Relaxed structures from a DFT study of Ti on Si's site at the threading edge (a-type) dislocation in SiC (P63mc)

They can include metastable forms and reference structures, such as a clean host or a free molecule. Learned potentials proposed many of the starting structures, and made any amorphous part.

The defect in the perfect supercell (C240Si239Ti, charge +2), relaxed in r2SCAN:
480
Lattice="15.3883 -15.992 0 15.3883 15.992 0 0 0 10.0766" pbc="T T T"
Si 16.927 -13.311 0.013
Si 12.31 -10.658 -0.001
Si 7.695 -7.995 -0.001
Si 20.006 -7.991 -0.001
Si 6.157 -5.332 -0.001
Si 3.09 -0.006 0.013
Si 9.236 0.002 -0.001
Si 12.312 0.002 -0.001
Si 15.389 0.003 -0.001
Si 18.466 0.002 -0.001
Si 24.619 0.002 -0.001
Si 30.765 -0.006 0.013
Si 7.696 2.668 -0.001
Si 10.773 2.667 -0.001
Si 13.85 2.667 -0.001
Si 16.927 2.667 -0.001
Si 20.004 2.667 -0.001
Si 23.082 2.667 -0.001
Si 26.159 2.668 -0.001
Si 6.156 5.334 -0.001
Si 9.233 5.333 -0.001
Si 12.311 5.332 -0.001
Si 15.388 5.332 -0.001
Si 18.466 5.332 -0.001
Si 21.544 5.332 -0.001
Si 24.621 5.332 -0.001
Si 7.694 7.999 -0.001
Si 10.771 7.996 -0.001
Si 13.849 7.996 -0.001
Si 16.927 7.996 -0.001
Si 20.005 7.996 -0.001
Si 12.309 10.66 -0.001
Si 15.388 10.66 -0.001
Si 18.466 10.66 -0.001
C 13.848 -13.326 1.886
C 16.927 -13.316 1.899
C 12.31 -10.661 1.887
C 15.386 -10.656 1.885
C 18.468 -10.656 1.885
C 7.695 -7.998 1.887
C 10.772 -7.996 1.886
C 13.849 -7.993 1.886
C 16.927 -7.993 1.886
C 20.006 -7.993 1.886
C 6.157 -5.334 1.886
C 9.234 -5.332 1.886
C 12.311 -5.329 1.886
C 15.388 -5.329 1.886
C 18.466 -5.329 1.886
C 21.544 -5.33 1.886
C 24.62 -5.332 1.886
C 4.62 -2.671 1.885
C 7.696 -2.667 1.886
C 10.773 -2.665 1.886
C 13.85 -2.665 1.886
C 16.927 -2.664 1.886
C 20.004 -2.665 1.886
C 23.081 -2.665 1.886
C 26.158 -2.667 1.886
C 3.087 -0.007 1.899
C 6.161 -0.001 1.885
C 9.236 -0.001 1.887
C 12.312 0 1.887
C 15.389 0 1.886
C 18.466 0 1.886
C 21.542 0 1.886
C 24.619 -0.001 1.886
C 27.693 -0.001 1.885
C 30.767 -0.006 1.899
C 4.617 2.666 1.886
C 7.695 2.665 1.887
C 10.772 2.665 1.887
C 13.85 2.665 1.887
C 16.927 2.665 1.887
C 20.005 2.665 1.887
C 23.082 2.665 1.887
C 26.159 2.665 1.887
C 6.155 5.331 1.887
C 9.233 5.33 1.887
C 12.31 5.33 1.887
C 15.388 5.33 1.887
C 18.466 5.33 1.887
C 21.544 5.33 1.887
C 24.622 5.33 1.887
C 7.694 7.996 1.887
C 10.771 7.994 1.887
C 13.849 7.994 1.887
C 16.927 7.994 1.887
C 20.005 7.994 1.887
C 12.309 10.658 1.886
C 15.388 10.659 1.887
C 18.467 10.659 1.887
C 13.846 13.321 1.885
C 16.927 13.324 1.886
Si 15.387 -14.213 2.52
Si 13.85 -11.547 2.519
Si 16.927 -11.536 2.518
Si 9.234 -8.884 2.519
Si 12.311 -8.882 2.519
Si 15.387 -8.879 2.518
Si 18.467 -8.879 2.518
Si 21.543 -8.882 2.519
Si 7.696 -6.22 2.519
Si 10.773 -6.218 2.519
Si 13.849 -6.215 2.518
Si 16.927 -6.215 2.518
Si 20.005 -6.215 2.518
Si 23.081 -6.218 2.519
Si 6.158 -3.556 2.518
Si 9.235 -3.553 2.518
Si 12.311 -3.551 2.519
Si 15.389 -3.551 2.518
Si 18.466 -3.551 2.518
Si 21.543 -3.551 2.518
Si 24.619 -3.553 2.518
Si 1.539 -0.89 2.52
Si 4.627 -0.894 2.518
Si 7.698 -0.888 2.518
Si 10.774 -0.887 2.519
Si 13.85 -0.886 2.519
Si 16.927 -0.886 2.519
Si 20.004 -0.886 2.519
Si 23.081 -0.887 2.518
Si 26.156 -0.888 2.518
Si 29.228 -0.894 2.518
Si 3.079 1.779 2.52
Si 6.156 1.777 2.519
Si 9.233 1.778 2.519
Si 12.311 1.778 2.519
Si 15.388 1.779 2.519
Si 18.466 1.779 2.519
Si 21.543 1.778 2.519
Si 24.621 1.778 2.519
Si 27.698 1.777 2.519
Si 4.616 4.445 2.519
Si 7.694 4.444 2.519
Si 10.771 4.443 2.519
Si 13.849 4.443 2.519
Si 16.927 4.443 2.519
Si 20.005 4.443 2.519
Si 23.083 4.443 2.519
Si 26.161 4.443 2.519
Si 9.232 7.108 2.519
Si 12.31 7.108 2.519
Si 15.388 7.108 2.519
Si 18.466 7.108 2.519
Si 21.544 7.108 2.519
Si 10.77 9.772 2.519
Si 13.849 9.773 2.519
Si 16.927 9.773 2.519
Si 20.006 9.773 2.519
Si 12.308 12.436 2.518
Si 15.387 12.438 2.519
Si 18.467 12.438 2.519
C 15.387 -14.216 4.413
C 13.85 -11.549 4.413
C 16.927 -11.534 4.403
C 9.234 -8.886 4.412
C 12.311 -8.884 4.412
C 15.387 -8.879 4.411
C 18.467 -8.879 4.411
C 21.543 -8.884 4.412
C 7.697 -6.222 4.412
C 10.773 -6.22 4.412
C 13.85 -6.217 4.412
C 16.927 -6.216 4.411
C 20.005 -6.217 4.412
C 23.081 -6.22 4.412
C 6.16 -3.559 4.411
C 9.236 -3.556 4.412
C 12.312 -3.553 4.412
C 15.389 -3.552 4.412
C 18.466 -3.552 4.412
C 21.543 -3.553 4.412
C 24.619 -3.556 4.412
C 1.539 -0.892 4.413
C 4.631 -0.898 4.403
C 7.7 -0.891 4.411
C 10.775 -0.889 4.412
C 13.851 -0.888 4.412
C 16.927 -0.888 4.412
C 20.004 -0.888 4.412
C 23.08 -0.889 4.412
C 26.154 -0.891 4.411
C 29.224 -0.898 4.403
C 3.079 1.776 4.413
C 6.156 1.775 4.413
C 9.234 1.776 4.412
C 12.311 1.776 4.412
C 15.389 1.777 4.412
C 18.466 1.777 4.412
C 21.543 1.776 4.412
C 24.62 1.776 4.412
C 27.698 1.775 4.413
C 4.616 4.443 4.413
C 7.694 4.441 4.412
C 10.771 4.441 4.412
C 13.849 4.441 4.412
C 16.927 4.441 4.412
C 20.005 4.441 4.412
C 23.083 4.441 4.412
C 26.161 4.441 4.412
C 9.232 7.106 4.412
C 12.31 7.106 4.412
C 15.388 7.106 4.412
C 18.466 7.106 4.412
C 21.544 7.106 4.412
C 10.769 9.77 4.412
C 13.848 9.77 4.412
C 16.927 9.771 4.412
C 20.006 9.77 4.412
C 12.306 12.433 4.411
C 15.387 12.436 4.413
C 18.468 12.436 4.413
Si 13.848 -13.328 5.039
Si 16.927 -13.312 5.023
Si 12.311 -10.663 5.037
Si 15.387 -10.655 5.037
Si 18.467 -10.655 5.037
Si 7.696 -8 5.037
Si 10.773 -7.998 5.037
Si 13.849 -7.994 5.037
Si 16.927 -7.994 5.037
Si 20.006 -7.994 5.037
Si 6.158 -5.337 5.037
Si 9.235 -5.334 5.037
Si 12.311 -5.331 5.037
Si 15.388 -5.33 5.037
Si 18.466 -5.33 5.037
Si 21.543 -5.331 5.037
Si 24.619 -5.334 5.037
Si 4.622 -2.674 5.037
Si 7.698 -2.67 5.037
Si 10.774 -2.668 5.037
Si 13.85 -2.666 5.037
Si 16.927 -2.666 5.037
Si 20.004 -2.666 5.037
Si 23.081 -2.668 5.037
Si 26.157 -2.67 5.037
Si 3.092 -0.011 5.023
Si 6.163 -0.005 5.037
Si 9.237 -0.003 5.037
Si 12.312 -0.002 5.037
Si 15.389 -0.002 5.037
Si 18.465 -0.002 5.037
Si 21.542 -0.002 5.037
Si 24.617 -0.003 5.037
Si 27.692 -0.005 5.037
Si 30.762 -0.011 5.023
Si 4.617 2.664 5.039
Si 7.695 2.663 5.038
Si 10.772 2.663 5.038
Si 13.85 2.663 5.037
Si 16.927 2.663 5.037
Si 20.005 2.663 5.037
Si 23.082 2.663 5.037
Si 26.159 2.663 5.037
Si 6.155 5.33 5.038
Si 9.232 5.328 5.037
Si 12.31 5.328 5.038
Si 15.388 5.328 5.038
Si 18.466 5.328 5.038
Si 21.544 5.328 5.037
Si 24.622 5.328 5.037
Si 7.693 7.994 5.037
Si 10.77 7.992 5.037
Si 13.849 7.992 5.038
Si 16.927 7.992 5.038
Si 20.006 7.992 5.038
Si 12.308 10.655 5.037
Si 15.388 10.657 5.038
Si 18.467 10.657 5.038
Si 13.844 13.318 5.037
Si 16.927 13.322 5.039
C 13.846 -13.324 6.927
C 16.927 -13.215 6.891
C 12.309 -10.658 6.925
C 15.378 -10.64 6.925
C 18.476 -10.64 6.925
C 7.696 -7.999 6.925
C 10.772 -7.995 6.925
C 13.846 -7.987 6.924
C 16.927 -7.989 6.924
C 20.008 -7.987 6.924
C 6.161 -5.339 6.925
C 9.235 -5.332 6.925
C 12.31 -5.327 6.924
C 15.388 -5.327 6.924
C 18.466 -5.327 6.924
C 21.544 -5.327 6.924
C 24.619 -5.332 6.925
C 4.629 -2.686 6.925
C 7.699 -2.668 6.924
C 10.774 -2.665 6.925
C 13.85 -2.664 6.925
C 16.927 -2.663 6.924
C 20.004 -2.664 6.924
C 23.081 -2.665 6.924
C 26.155 -2.668 6.924
C 3.174 -0.057 6.891
C 30.68 -0.057 6.891
C 6.178 -0.002 6.925
C 9.242 0 6.925
C 12.314 0 6.925
C 15.389 0.001 6.925
C 18.465 0.001 6.925
C 21.54 0 6.925
C 24.613 0 6.924
C 27.676 -0.002 6.925
C 4.62 2.667 6.927
C 7.697 2.666 6.925
C 10.773 2.665 6.925
C 13.85 2.665 6.925
C 16.927 2.665 6.925
C 20.004 2.665 6.925
C 23.081 2.665 6.925
C 26.157 2.666 6.925
C 6.157 5.334 6.925
C 9.233 5.33 6.925
C 12.311 5.33 6.925
C 15.388 5.33 6.925
C 18.466 5.33 6.925
C 21.544 5.33 6.925
C 24.621 5.33 6.925
C 7.694 7.997 6.925
C 10.77 7.993 6.925
C 13.849 7.993 6.925
C 16.927 7.993 6.925
C 20.006 7.993 6.925
C 12.306 10.653 6.925
C 15.387 10.656 6.925
C 18.467 10.656 6.925
C 13.837 13.306 6.925
C 16.927 13.321 6.927
Si 12.307 -12.437 7.557
Si 15.379 -12.415 7.556
Si 18.474 -12.415 7.556
Si 10.77 -9.773 7.557
Si 13.843 -9.763 7.557
Si 16.927 -9.766 7.556
Si 20.011 -9.763 7.557
Si 9.233 -7.11 7.557
Si 12.309 -7.105 7.557
Si 15.387 -7.105 7.556
Si 18.467 -7.105 7.556
Si 21.545 -7.105 7.557
Si 4.623 -4.456 7.557
Si 7.696 -4.447 7.557
Si 10.772 -4.443 7.557
Si 13.849 -4.442 7.557
Si 16.927 -4.442 7.556
Si 20.005 -4.442 7.557
Si 23.082 -4.443 7.557
Si 26.158 -4.447 7.557
Si 3.093 -1.799 7.556
Si 6.161 -1.783 7.556
Si 9.236 -1.779 7.557
Si 12.312 -1.778 7.557
Si 15.389 -1.777 7.557
Si 18.465 -1.777 7.557
Si 21.542 -1.778 7.557
Si 24.618 -1.779 7.556
Si 27.693 -1.783 7.556
Ti 1.539 0.888 7.554
Si 4.641 0.883 7.556
Si 7.706 0.887 7.557
Si 10.777 0.887 7.557
Si 13.851 0.887 7.557
Si 16.927 0.887 7.557
Si 20.003 0.887 7.557
Si 23.078 0.887 7.557
Si 26.148 0.887 7.557
Si 29.214 0.883 7.556
Si 6.159 3.555 7.557
Si 9.235 3.552 7.557
Si 12.311 3.552 7.557
Si 15.389 3.552 7.557
Si 18.466 3.552 7.557
Si 21.543 3.552 7.557
Si 24.62 3.552 7.557
Si 7.695 6.219 7.557
Si 10.771 6.216 7.557
Si 13.849 6.216 7.557
Si 16.927 6.216 7.557
Si 20.005 6.216 7.557
Si 23.083 6.216 7.557
Si 9.232 8.882 7.557
Si 12.308 8.878 7.557
Si 15.388 8.879 7.557
Si 18.466 8.879 7.557
Si 21.546 8.878 7.557
Si 13.843 11.536 7.557
Si 16.927 11.542 7.557
Si 15.373 14.193 7.556
C 16.927 -9.768 9.45
C 15.388 -7.104 9.45
C 18.467 -7.104 9.45
C 16.927 -4.44 9.45
C 20.005 -4.44 9.45
C 23.083 -4.441 9.45
C 21.543 -1.776 9.45
C 24.62 -1.776 9.45
C 27.697 -1.778 9.45
C 26.155 0.889 9.45
C 12.309 -12.436 9.45
C 15.387 -12.431 9.452
C 18.468 -12.431 9.452
C 10.771 -9.772 9.45
C 13.846 -9.767 9.45
C 20.008 -9.767 9.45
C 9.233 -7.107 9.45
C 12.309 -7.104 9.45
C 21.545 -7.105 9.45
C 4.619 -4.448 9.45
C 7.695 -4.443 9.45
C 10.772 -4.441 9.45
C 13.849 -4.44 9.45
C 26.159 -4.443 9.45
C 3.082 -1.782 9.452
C 6.158 -1.778 9.45
C 9.234 -1.776 9.45
C 12.311 -1.776 9.45
C 15.389 -1.775 9.45
C 18.466 -1.776 9.45
C 4.622 0.888 9.453
C 7.699 0.89 9.45
C 10.774 0.889 9.45
C 13.851 0.889 9.45
C 16.927 0.889 9.45
C 20.004 0.889 9.45
C 23.08 0.889 9.45
C 29.232 0.888 9.452
C 6.157 3.556 9.451
C 9.234 3.554 9.451
C 12.311 3.554 9.451
C 15.389 3.554 9.45
C 18.466 3.554 9.45
C 21.543 3.554 9.45
C 24.62 3.554 9.45
C 7.695 6.22 9.451
C 10.772 6.218 9.451
C 13.85 6.218 9.451
C 16.927 6.218 9.451
C 20.005 6.218 9.451
C 23.082 6.218 9.45
C 9.233 8.885 9.45
C 12.31 8.882 9.45
C 15.388 8.882 9.451
C 18.466 8.882 9.451
C 21.545 8.882 9.45
C 13.848 11.544 9.45
C 16.927 11.546 9.451
C 15.385 14.21 9.452
C 1.539 0.889 9.551
Si 13.848 -13.323 10.075
Si 15.386 -10.653 10.075
Si 18.468 -10.653 10.075
Si 10.772 -7.993 10.075
Si 13.848 -7.991 10.075
Si 16.927 -7.991 10.075
Si 9.234 -5.329 10.075
Si 12.31 -5.327 10.075
Si 15.388 -5.327 10.075
Si 18.466 -5.327 10.075
Si 21.544 -5.327 10.075
Si 24.621 -5.329 10.075
Si 4.62 -2.669 10.075
Si 7.696 -2.665 10.075
Si 10.773 -2.663 10.075
Si 13.85 -2.662 10.075
Si 16.927 -2.662 10.075
Si 20.005 -2.662 10.075
Si 23.082 -2.663 10.075
Si 26.159 -2.665 10.075
Si 6.161 0.001 10.075
Si 21.542 0.002 10.075
Si 27.693 0.001 10.075
Si 4.618 2.669 10.075
Si 13.846 13.323 10.075
Si 16.927 13.325 10.074

The defect in the perfect supercell (C240Si239Ti, charge -2, net moment 2 μB), relaxed in r2SCAN:
480
Lattice="15.3883 -15.992 0 15.3883 15.992 0 0 0 10.0766" pbc="T T T"
Si 16.917 -13.333 0.017
Si 3.066 -0.005 0.018
Si 24.617 0.001 -0.001
Si 30.77 -0.004 0.03
Si 12.308 10.659 0
Si 15.387 10.662 -0.001
C 13.849 -13.328 1.887
C 16.928 -13.309 1.91
C 12.311 -10.661 1.887
C 15.386 -10.655 1.882
C 18.471 -10.654 1.882
C 7.695 -7.998 1.887
C 10.772 -7.996 1.886
C 13.849 -7.993 1.886
C 16.927 -7.993 1.885
C 20.007 -7.992 1.886
C 6.158 -5.334 1.886
C 9.235 -5.331 1.886
C 12.312 -5.329 1.886
C 15.389 -5.329 1.885
C 18.466 -5.328 1.886
C 21.544 -5.329 1.886
C 24.619 -5.332 1.887
C 4.621 -2.671 1.882
C 7.698 -2.667 1.885
C 10.774 -2.665 1.886
C 13.851 -2.664 1.886
C 16.927 -2.664 1.886
C 20.004 -2.664 1.886
C 23.08 -2.665 1.887
C 26.156 -2.668 1.887
C 3.095 -0.009 1.91
C 6.165 0 1.882
C 9.239 0 1.886
C 12.314 0.001 1.886
C 15.39 0.001 1.886
C 18.466 0.001 1.887
C 21.541 0.001 1.887
C 24.616 0 1.888
C 27.691 -0.003 1.887
C 30.758 -0.011 1.916
C 4.618 2.666 1.885
C 7.696 2.665 1.887
C 10.774 2.665 1.887
C 13.851 2.666 1.887
C 16.927 2.666 1.887
C 20.004 2.666 1.887
C 23.081 2.665 1.887
C 26.159 2.664 1.888
C 6.157 5.332 1.887
C 9.234 5.33 1.887
C 12.312 5.33 1.887
C 15.389 5.331 1.887
C 18.466 5.331 1.887
C 21.544 5.331 1.887
C 24.622 5.33 1.887
C 7.694 7.996 1.887
C 10.77 7.994 1.887
C 13.849 7.995 1.888
C 16.927 7.996 1.888
C 20.005 7.995 1.887
C 12.307 10.657 1.888
C 15.387 10.66 1.888
C 18.467 10.661 1.887
C 13.843 13.32 1.887
C 16.926 13.326 1.887
Si 15.389 -14.217 2.527
Si 13.853 -11.552 2.517
Si 16.93 -11.537 2.518
Si 9.235 -8.887 2.518
Si 12.312 -8.886 2.518
Si 15.388 -8.884 2.516
Si 18.467 -8.883 2.516
Si 21.543 -8.886 2.518
Si 7.696 -6.22 2.517
Si 10.773 -6.219 2.516
Si 13.85 -6.218 2.516
Si 16.927 -6.218 2.516
Si 20.005 -6.217 2.517
Si 23.082 -6.219 2.517
Si 6.157 -3.556 2.517
Si 9.234 -3.555 2.517
Si 12.312 -3.554 2.517
Si 15.389 -3.554 2.517
Si 18.466 -3.554 2.517
Si 21.543 -3.554 2.518
Si 24.619 -3.555 2.518
Si 1.538 -0.887 2.526
Si 4.63 -0.893 2.518
Si 7.698 -0.888 2.515
Si 10.774 -0.888 2.517
Si 13.851 -0.888 2.517
Si 16.927 -0.887 2.517
Si 20.004 -0.887 2.517
Si 23.081 -0.888 2.518
Si 26.157 -0.889 2.518
Si 29.226 -0.895 2.527
Si 3.078 1.776 2.525
Si 6.153 1.775 2.517
Si 9.233 1.776 2.518
Si 12.311 1.776 2.518
Si 15.389 1.777 2.518
Si 18.466 1.777 2.518
Si 21.544 1.776 2.518
Si 24.622 1.776 2.519
Si 27.702 1.773 2.52
Si 4.615 4.441 2.516
Si 7.693 4.441 2.517
Si 10.772 4.442 2.517
Si 13.85 4.443 2.517
Si 16.928 4.444 2.517
Si 20.005 4.443 2.517
Si 23.084 4.442 2.517
Si 26.163 4.441 2.518
Si 9.232 7.105 2.518
Si 12.31 7.107 2.519
Si 15.388 7.108 2.519
Si 18.466 7.108 2.519
Si 21.544 7.107 2.518
Si 10.77 9.771 2.518
Si 13.849 9.774 2.518
Si 16.927 9.776 2.518
Si 20.005 9.775 2.517
Si 12.308 12.435 2.52
Si 15.387 12.441 2.52
Si 18.466 12.441 2.518
C 15.387 -14.216 4.419
C 13.851 -11.55 4.413
C 16.93 -11.524 4.396
C 9.235 -8.887 4.412
C 12.312 -8.885 4.412
C 15.387 -8.877 4.41
C 18.469 -8.876 4.41
C 21.544 -8.884 4.412
C 7.698 -6.224 4.412
C 10.774 -6.221 4.411
C 13.849 -6.217 4.411
C 16.927 -6.216 4.41
C 20.005 -6.216 4.411
C 23.08 -6.221 4.412
C 6.163 -3.561 4.41
C 9.238 -3.557 4.411
C 12.313 -3.554 4.412
C 15.389 -3.553 4.412
C 18.465 -3.553 4.412
C 21.541 -3.553 4.412
C 24.616 -3.557 4.412
C 1.539 -0.891 4.419
C 4.643 -0.903 4.396
C 7.705 -0.892 4.41
C 10.778 -0.89 4.411
C 13.852 -0.889 4.411
C 16.927 -0.889 4.412
C 20.002 -0.889 4.412
C 23.077 -0.89 4.412
C 26.151 -0.893 4.413
C 29.218 -0.902 4.408
C 3.08 1.776 4.416
C 6.158 1.774 4.412
C 9.236 1.775 4.412
C 12.313 1.776 4.412
C 15.389 1.776 4.412
C 18.466 1.776 4.413
C 21.542 1.776 4.413
C 24.619 1.775 4.413
C 27.698 1.773 4.415
C 4.616 4.443 4.412
C 7.695 4.44 4.412
C 10.772 4.441 4.412
C 13.85 4.441 4.412
C 16.927 4.441 4.412
C 20.005 4.441 4.412
C 23.082 4.441 4.412
C 26.161 4.44 4.413
C 9.232 7.105 4.413
C 12.31 7.105 4.413
C 15.388 7.106 4.413
C 18.466 7.106 4.413
C 21.544 7.106 4.413
C 10.768 9.768 4.413
C 13.847 9.77 4.413
C 16.927 9.772 4.413
C 20.006 9.771 4.412
C 12.303 12.43 4.413
C 15.386 12.437 4.415
C 18.468 12.438 4.413
Si 13.854 -13.332 5.043
Si 16.926 -13.304 5.032
Si 12.314 -10.665 5.037
Si 15.39 -10.656 5.038
Si 18.467 -10.654 5.037
Si 7.697 -7.999 5.036
Si 10.774 -7.998 5.036
Si 13.85 -7.994 5.036
Si 16.928 -7.994 5.035
Si 20.006 -7.992 5.036
Si 6.159 -5.334 5.036
Si 9.236 -5.333 5.036
Si 12.312 -5.331 5.036
Si 15.389 -5.33 5.035
Si 18.466 -5.33 5.035
Si 21.543 -5.33 5.036
Si 24.619 -5.333 5.037
Si 4.624 -2.669 5.037
Si 7.699 -2.668 5.035
Si 10.774 -2.666 5.036
Si 13.851 -2.665 5.036
Si 16.927 -2.665 5.036
Si 20.004 -2.665 5.036
Si 23.08 -2.666 5.037
Si 26.156 -2.669 5.037
Si 3.099 -0.014 5.032
Si 6.164 -0.005 5.037
Si 9.238 -0.002 5.037
Si 12.314 -0.001 5.036
Si 15.389 -0.001 5.036
Si 18.465 0 5.036
Si 21.541 -0.001 5.037
Si 24.617 -0.002 5.038
Si 27.693 -0.006 5.043
Si 30.761 -0.009 5.048
Si 4.613 2.662 5.041
Si 7.693 2.662 5.037
Si 10.773 2.664 5.037
Si 13.85 2.665 5.037
Si 16.928 2.665 5.037
Si 20.005 2.665 5.037
Si 23.083 2.664 5.037
Si 26.163 2.662 5.038
Si 6.153 5.328 5.037
Si 9.231 5.328 5.037
Si 12.31 5.329 5.037
Si 15.388 5.331 5.037
Si 18.466 5.331 5.037
Si 21.545 5.33 5.037
Si 24.624 5.328 5.037
Si 7.693 7.994 5.037
Si 10.77 7.993 5.037
Si 13.849 7.996 5.037
Si 16.927 7.997 5.037
Si 20.006 7.996 5.037
Si 12.306 10.657 5.038
Si 15.387 10.663 5.039
Si 18.467 10.664 5.037
Si 13.842 13.322 5.043
Si 16.926 13.331 5.043
C 13.848 -13.327 6.928
C 16.934 -13.182 6.873
C 12.309 -10.66 6.925
C 15.376 -10.635 6.925
C 18.484 -10.629 6.925
C 7.697 -8 6.925
C 10.773 -7.996 6.925
C 13.846 -7.987 6.924
C 16.929 -7.988 6.923
C 20.012 -7.984 6.924
C 6.162 -5.341 6.925
C 9.236 -5.333 6.924
C 12.311 -5.328 6.924
C 15.388 -5.327 6.924
C 18.466 -5.327 6.924
C 21.544 -5.326 6.925
C 24.618 -5.333 6.925
C 4.634 -2.691 6.925
C 7.703 -2.669 6.923
C 10.777 -2.666 6.924
C 13.852 -2.665 6.924
C 16.928 -2.664 6.924
C 20.004 -2.664 6.925
C 23.079 -2.665 6.925
C 26.151 -2.671 6.925
C 3.21 -0.069 6.873
C 30.656 -0.069 6.894
C 6.194 -0.001 6.925
C 9.249 -0.001 6.925
C 12.318 0 6.925
C 15.39 0 6.925
C 18.464 0.001 6.925
C 21.537 0 6.925
C 24.606 -0.001 6.926
C 27.663 -0.004 6.93
C 4.623 2.667 6.928
C 7.701 2.666 6.925
C 10.776 2.665 6.925
C 13.852 2.665 6.925
C 16.928 2.665 6.925
C 20.004 2.665 6.925
C 23.08 2.665 6.926
C 26.157 2.664 6.927
C 6.16 5.334 6.925
C 9.235 5.329 6.925
C 12.312 5.329 6.926
C 15.389 5.33 6.926
C 18.466 5.33 6.925
C 21.543 5.33 6.925
C 24.621 5.329 6.925
C 7.696 7.996 6.925
C 10.77 7.991 6.926
C 13.85 7.993 6.926
C 16.928 7.993 6.926
C 20.006 7.994 6.925
C 12.303 10.648 6.926
C 15.386 10.656 6.927
C 18.467 10.657 6.926
C 13.829 13.296 6.93
C 16.927 13.324 6.929
Si 15.395 -12.423 7.545
Si 18.466 -12.413 7.55
Si 3.097 -1.781 7.547
Si 12.314 -12.441 7.556
Si 10.773 -9.774 7.556
Si 13.845 -9.763 7.555
Si 16.928 -9.767 7.553
Si 20.012 -9.759 7.555
Si 9.234 -7.109 7.555
Si 12.31 -7.105 7.554
Si 15.388 -7.106 7.554
Si 18.468 -7.105 7.554
Si 21.546 -7.103 7.555
Si 4.623 -4.452 7.555
Si 7.696 -4.444 7.555
Si 10.773 -4.441 7.555
Si 13.85 -4.441 7.555
Si 16.927 -4.441 7.555
Si 20.005 -4.44 7.555
Si 23.082 -4.441 7.556
Si 26.157 -4.445 7.556
Si 6.161 -1.779 7.553
Si 9.238 -1.777 7.554
Si 12.313 -1.777 7.555
Si 15.389 -1.777 7.555
Si 18.465 -1.776 7.555
Si 21.542 -1.777 7.556
Si 24.617 -1.777 7.556
Si 27.691 -1.782 7.557
Ti 1.555 0.895 7.583
Si 4.64 0.874 7.551
Si 7.71 0.888 7.555
Si 10.779 0.888 7.556
Si 13.853 0.889 7.556
Si 16.927 0.889 7.556
Si 20.002 0.889 7.556
Si 23.076 0.889 7.556
Si 26.145 0.886 7.558
Si 29.22 0.874 7.55
Si 6.155 3.552 7.555
Si 9.234 3.552 7.556
Si 12.312 3.553 7.556
Si 15.389 3.554 7.556
Si 18.466 3.554 7.556
Si 21.543 3.554 7.556
Si 24.622 3.552 7.556
Si 7.695 6.219 7.556
Si 10.771 6.217 7.556
Si 13.85 6.219 7.557
Si 16.927 6.22 7.556
Si 20.005 6.219 7.556
Si 23.084 6.217 7.556
Si 9.232 8.882 7.556
Si 12.307 8.878 7.556
Si 15.388 8.884 7.557
Si 18.466 8.884 7.556
Si 21.547 8.88 7.555
Si 13.84 11.537 7.558
Si 16.927 11.553 7.557
Si 15.366 14.206 7.551
C 15.385 -12.434 9.448
C 13.845 -9.768 9.45
C 16.927 -9.769 9.449
C 20.008 -9.767 9.45
C 12.308 -7.104 9.45
C 15.387 -7.105 9.449
C 18.466 -7.104 9.449
C 4.617 -4.446 9.45
C 7.694 -4.442 9.45
C 10.771 -4.44 9.45
C 16.926 -4.44 9.45
C 3.079 -1.78 9.449
C 6.157 -1.778 9.449
C 9.234 -1.776 9.449
C 12.311 -1.775 9.45
C 15.387 -1.775 9.45
C 7.699 0.89 9.45
C 12.307 -12.438 9.451
C 18.462 -12.436 9.452
C 10.77 -9.772 9.451
C 9.232 -7.107 9.45
C 21.544 -7.104 9.45
C 13.849 -4.44 9.45
C 20.004 -4.44 9.45
C 23.081 -4.44 9.451
C 26.157 -4.444 9.451
C 18.464 -1.775 9.45
C 21.54 -1.775 9.45
C 24.617 -1.776 9.451
C 27.692 -1.78 9.452
C 4.615 0.885 9.453
C 10.775 0.89 9.451
C 13.85 0.89 9.451
C 16.926 0.891 9.451
C 20.001 0.891 9.451
C 23.076 0.89 9.451
C 26.15 0.889 9.453
C 29.227 0.884 9.454
C 6.156 3.555 9.45
C 9.234 3.555 9.451
C 12.311 3.554 9.451
C 15.388 3.555 9.451
C 18.464 3.555 9.451
C 21.541 3.555 9.451
C 24.618 3.555 9.451
C 7.695 6.221 9.451
C 10.771 6.218 9.451
C 13.849 6.219 9.451
C 16.926 6.22 9.451
C 20.003 6.22 9.451
C 23.081 6.219 9.451
C 9.232 8.884 9.451
C 12.308 8.881 9.451
C 15.387 8.883 9.452
C 18.465 8.884 9.451
C 21.544 8.883 9.45
C 13.844 11.543 9.453
C 16.925 11.548 9.452
C 15.378 14.209 9.454
C 1.524 0.88 9.614
Si 13.852 -13.331 10.071
Si 12.311 -10.663 10.074
Si 15.386 -10.663 10.071
Si 18.467 -10.663 10.071
Si 7.693 -7.996 10.075
Si 10.771 -7.995 10.074
Si 13.848 -7.995 10.074
Si 16.927 -7.996 10.073
Si 20.005 -7.994 10.074
Si 6.154 -5.331 10.074
Si 9.232 -5.33 10.074
Si 12.309 -5.33 10.074
Si 15.388 -5.33 10.074
Si 18.465 -5.33 10.074
Si 21.544 -5.329 10.075
Si 24.62 -5.331 10.075
Si 4.614 -2.665 10.071
Si 7.693 -2.663 10.073
Si 10.771 -2.663 10.074
Si 13.849 -2.664 10.074
Si 16.926 -2.664 10.074
Si 20.003 -2.663 10.074
Si 23.081 -2.664 10.075
Si 26.158 -2.665 10.075
Si 6.154 0.002 10.072
Si 9.234 0.001 10.074
Si 12.312 0.001 10.075
Si 15.388 0.001 10.075
Si 18.464 0.001 10.075
Si 21.541 0.001 10.075
Si 27.695 0 10.075
Si 4.611 2.663 10.07
Si 7.693 2.666 10.074
Si 10.771 2.667 10.075
Si 13.849 2.667 10.075
Si 16.926 2.667 10.075
Si 20.003 2.667 10.075
Si 23.081 2.667 10.075
Si 26.159 2.665 10.075
Si 6.154 5.33 10.074
Si 9.232 5.33 10.075
Si 12.31 5.331 10.075
Si 15.388 5.331 10.075
Si 18.465 5.332 10.075
Si 21.543 5.331 10.075
Si 24.621 5.33 10.075
Si 7.693 7.997 10.075
Si 10.77 7.995 10.075
Si 13.848 7.997 10.075
Si 16.926 7.998 10.075
Si 20.004 7.998 10.075
Si 18.464 10.663 10.075
Si 13.846 13.324 10.074
Si 16.923 13.333 10.072
